First-principles data

| compound | space group | theory | field gradient Vzz at Cu [10²¹ V/m²] | asymmetry η of the gradient at Cu | quadrupole resonance frequency of ⁶³Cu [MHz] | quadrupole coupling of ⁶³Cu [MHz] |
|---|---|---|---|---|---|---|
| CuLi3Si | P-6m2, #187 | r²SCAN+rVV10 | 5.53 | 0.00 | 14.70 | 29.41 |